Formula	Space group	Method	Optical dielectric constant calculated with r2SCAN
cubic Rb₃TlF₄	#221	DFT-r2SCAN	2.49